Calculated properties

compound	case	functional	remark	result
amorphous HfO2 with a surface OH density of 6.7 nm⁻²	surface O atom (bonded to H and Hf, and to Hf of the adsorbate; accepting an H bond from O; 1.7 Å below the adsorbate-free surface's top heavy atom) beside the adsorbed product of the step O-Hf(C5H5)(NMe2)2* + H2O → O-Hf(C5H5)(NMe2)(OH)* + HNMe2 (earlier: HfCp(NMe2)3 binds at O-H and loses NMe2 as HNMe2), surface coverage 0.84 nm⁻²	r²SCAN+rVV10	one small patch, and a learned potential made the glass; the product may have lower forms	bond length O-H 0.97 Å; bond length O-Hf 2.19 Å; bond length O-Hf (to the adsorbate) 2.37 Å; hydrogen-bond length from H to its acceptor (accepted from O) 1.97 Å
hydroxylated monoclinic ZrO2(-111), with 4.5 bridging OH per nm²	surface O atom (bonded to H and Zr; accepting an H bond from O; 0.3 Å above the adsorbate-free surface's top heavy atom) beside intact adsorbed CO2, coverage 0.75 per nm²	r²SCAN+rVV10	a bond of the surface opens	bond length O-H 0.96 Å; bond length O-Zr 2.02 Å; hydrogen-bond length from H to its acceptor (accepted from O) 1.97 Å
α-cristobalite SiO2(101) with 4.9 single silanols per nm²	surface O atom (bonded to H and Si, and to Hf of the adsorbate; level with the adsorbate-free surface's top heavy atom) beside the adsorbed product of the step O-Hf(NEt2)3* + H → O-Hf(NEt2)2* + HNEt2 (earlier: Hf(NEt2)4 binds at O-H and loses NEt2 as HNEt2), coverage 0.61 per nm²	r²SCAN+rVV10	the product may have lower forms	bond length O-H 0.97 Å; bond length O-Si 1.65 Å; bond length O-Hf (to the adsorbate) 2.48 Å
Si(100)-(2×1), with one F on each dimer atom	O atom (in CH2O2; bonded to H and C) of reacted HCOOH (inserted into a surface Si-Si bond), coverage 0.85 per nm²	r²SCAN+rVV10	other products may be lower	bond length O-H 0.97 Å; bond length O-C 1.41 Å; height above the adsorbate-free surface's top heavy atom 0.2 Å